First-principles data

hydroxylated (101) face of α-cristobalite SiO2 with 4.9 OH nm⁻² present as single silanols, band of the antisymmetric C-H stretch of CH3 bonded to N (the lower in wavenumber of 2 such; 3 modes per cell) at the reacting site after the step O-SiMe3* + Sn(NMe2)4 → O-Sn(NMe2)3* + SiMe3(NMe2) (earlier: SiMe3(NMe2) binds at O-H and loses NMe2 as HNMe2), 1.6 nm² cell by rev-vdW-DF2 (remark: not checked against measurements; the product may have lower forms) => infrared intensity (per cell, field normal to the surface) 10 km/mol